{"compound": "Si dangling bond backed by two O and one Si near the SiO₂/Si(001) interface (model 2)", "system": "0.9 Å into the amorphous SiO2 from interface 1, total charge 0, reaction: Si-H + H′2 → Si-H′ + HH′", "method": "r²SCAN+rVV10 + transition-state theory with a kT/h prefactor", "remark": "one path at one site in one model; the same calculation in HSE06 missed its lab check", "log10 kf (kf in s⁻¹, ZPE-corrected) at 125 °C": -15.5, "log10 kf (kf in s⁻¹, ZPE-corrected) at 400 °C": -3.7, "log10(k_rev/s⁻¹) with zero-point energy correction at 125 °C": -17.3, "log10(k_rev/s⁻¹) with zero-point energy correction at 400 °C": -4.7}
{"compound": "N vacancy near the Si₃N₄/GaN interface, polar faces of GaN", "system": "1.5 Å into the amorphous Si3N4 from interface 1, the Ga face, (0001), of GaN against Si3N4, total charge +1, reaction: the N vacancy + H2 → 2 H on its cations", "method": "HSE06 + transition-state theory with a kT/h prefactor", "remark": "one path at one site in one model; the bonds that change differ from those named; not checked against measurements", "log10 kf (kf in s⁻¹, ZPE-corrected) at 125 °C": 6.1, "log10 kf (kf in s⁻¹, ZPE-corrected) at 400 °C": 9.1, "log10(k_rev/s⁻¹) with zero-point energy correction at 125 °C": 1.3, "log10(k_rev/s⁻¹) with zero-point energy correction at 400 °C": 6.3}
{"compound": "regular Zn-O bond near the a-Al₂O₃/a-InGaZn₄O₇ interface", "system": "0.1 Å into the amorphous InGaZn4O7 from interface 2, total charge 0, reaction: Zn-O + H2O → Zn-OH + H-O", "method": "HISS + transition-state theory with a kT/h prefactor", "remark": "one path at one site in one model; the bonds that change differ from those named; an end point may not be fully relaxed; more than one step, with one saddle converged; not checked against measurements", "log10 kf (kf in s⁻¹, ZPE-corrected) at 125 °C": 0.1, "log10 kf (kf in s⁻¹, ZPE-corrected) at 400 °C": 5.5}
{"compound": "near-interface oxygen vacancy in a-HfO₂/a-SiO₂", "system": "1.5 Å into the amorphous SiO2 from interface 1, total charge +1, reaction: H in the O vacancy → the vacancy + H on a nearby anion", "method": "HISS + transition-state theory with a kT/h prefactor", "remark": "one path at one site in one model; may include a change elsewhere in the stack; not checked against measurements", "log10 kf (kf in s⁻¹, ZPE-corrected) at 125 °C": -20.8, "log10 kf (kf in s⁻¹, ZPE-corrected) at 400 °C": -6.8, "log10(k_rev/s⁻¹) with zero-point energy correction at 125 °C": 8.2, "log10(k_rev/s⁻¹) with zero-point energy correction at 400 °C": 10.3}
{"compound": "a regular O atom near the interface of amorphous HfO2 on amorphous InGa3Zn2O8", "system": "0.2 Å into the amorphous HfO2 from interface 1, total charge +1, reaction: O-H → H on another O, sought towards the channel's middle", "method": "HISS + transition-state theory with a kT/h prefactor", "remark": "one path at one site in one model; not checked against measurements", "log10 kf (kf in s⁻¹, ZPE-corrected) at 125 °C": 10.3, "log10 kf (kf in s⁻¹, ZPE-corrected) at 400 °C": 11.6}
{"compound": "O vacancy in the vicinity of the a-InGaZnO₄/a-SiO₂ interface (model no. 2)", "system": "6.6 Å into the amorphous InGaZnO4 from interface 1, total charge +1, reaction: H in the O vacancy → the vacancy + H on a nearby anion", "method": "HSE06 + transition-state theory with a kT/h prefactor", "remark": "one path at one site in one model; not checked against measurements", "log10 kf (kf in s⁻¹, ZPE-corrected) at 125 °C": -4.4, "log10 kf (kf in s⁻¹, ZPE-corrected) at 400 °C": 2.9}
{"compound": "a regular O atom near the interface of amorphous Al2O3 on amorphous InGaZnO4", "system": "1.4 Å into the amorphous Al2O3 from interface 2, total charge +1, reaction: among the atoms of O-H, a step that breaks In-O, In-O, In-O, Zn-O, O-Al, O-H, Al-O and Al-O and forms In-O, In-O, In-O, O-Al, O-Al and O-H", "method": "r²SCAN + transition-state theory with a kT/h prefactor", "remark": "one path at one site in one model; a more direct path may be much lower; may include a change elsewhere in the stack; an end point may not be fully relaxed; not checked against measurements", "log10 kf (kf in s⁻¹, ZPE-corrected) at 125 °C": -9.3, "log10 kf (kf in s⁻¹, ZPE-corrected) at 400 °C": 0.0}
{"compound": "S vacancy in the near-interface region of amorphous SiO₂ on a single MoS₂ layer", "system": "1.5 Å into the monolayer MoS2 from interface 1, total charge +1, reaction: H in the S vacancy → the vacancy + H on a nearby anion", "method": "HISS + transition-state theory with a kT/h prefactor", "remark": "one path at one site in one model; may include a change elsewhere in the stack; not checked against measurements", "log10 kf (kf in s⁻¹, ZPE-corrected) at 125 °C": -9.4, "log10 kf (kf in s⁻¹, ZPE-corrected) at 400 °C": -0.1, "log10(k_rev/s⁻¹) with zero-point energy correction at 125 °C": -3.3, "log10(k_rev/s⁻¹) with zero-point energy correction at 400 °C": 3.6}
{"compound": "near-interface oxygen vacancy in a-Al₂O₃/a-SiO₂", "system": "6.1 Å into the amorphous SiO2 from interface 1, total charge 0, reaction: among the atoms of Si-Si + H2, a step that breaks H-H and forms Si-H and Si-H", "method": "r²SCAN+rVV10 + transition-state theory with a kT/h prefactor", "remark": "one path at one site in one model; a more direct path may be much lower; may include a change elsewhere in the stack; not checked against measurements", "log10 kf (kf in s⁻¹, ZPE-corrected) at 125 °C": -0.6, "log10 kf (kf in s⁻¹, ZPE-corrected) at 400 °C": 5.2, "log10(k_rev/s⁻¹) with zero-point energy correction at 125 °C": -35.5, "log10(k_rev/s⁻¹) with zero-point energy correction at 400 °C": -15.5}
{"compound": "a Si dangling bond (backed by three N) near the interface of Si3N4 on the polar faces of Al0.25Ga0.75N", "system": "1.0 Å into the amorphous Si3N4 from interface 2, the N face, (000-1), of Al0.25Ga0.75N against Si3N4, total charge 0, reaction: Si• + H2O → Si-OH + H", "method": "RPBE + transition-state theory with a kT/h prefactor", "remark": "one path at one site in one model; the released atom ends up bonded, not free; not checked against measurements", "log10 kf (kf in s⁻¹, ZPE-corrected) at 125 °C": 1.4, "log10 kf (kf in s⁻¹, ZPE-corrected) at 400 °C": 6.3, "log10(k_rev/s⁻¹) with zero-point energy correction at 125 °C": 4.6, "log10(k_rev/s⁻¹) with zero-point energy correction at 400 °C": 8.2}
{"compound": "undercoordinated Si atom with three C neighbours near the interface of 4H-SiC/SiO₂ on the polar faces of the 4H-SiC", "system": "0.8 Å into the 4H-SiC from interface 1, the Si face, (0001), of 4H-SiC against SiO2, total charge 0, reaction: Si• + HF → Si-F + H", "method": "r²SCAN + transition-state theory with a kT/h prefactor", "remark": "one path at one site in one model; the released atom ends up bonded, not free; more than one step, with one saddle converged; not checked against measurements", "log10 kf (kf in s⁻¹, ZPE-corrected) at 125 °C": 0.7, "log10 kf (kf in s⁻¹, ZPE-corrected) at 400 °C": 5.9, "log10(k_rev/s⁻¹) with zero-point energy correction at 125 °C": -22.6, "log10(k_rev/s⁻¹) with zero-point energy correction at 400 °C": -7.9}
{"compound": "an O vacancy near the interface of amorphous HfO2 on monolayer WS2", "system": "2.1 Å into the amorphous HfO2 from interface 1, total charge +1, reaction: H in the O vacancy → the vacancy + H on a nearby anion", "method": "HSE06+D3(BJ) + transition-state theory with a kT/h prefactor", "remark": "one path at one site in one model; not checked against measurements", "log10 kf (kf in s⁻¹, ZPE-corrected) at 125 °C": -18.7, "log10 kf (kf in s⁻¹, ZPE-corrected) at 400 °C": -5.6}